Simulation summary

* Fe2Co (space group P-3m1): HSE06 hybrid DFT ΔH<sub>f</sub> -0.27 eV atom⁻¹
* Co2IrAl3 (space group P4/mmm): TPSS (remark: doubtful: it includes the strain energy of another functional's geometry) ΔH<sub>f</sub> -0.73 eV atom⁻¹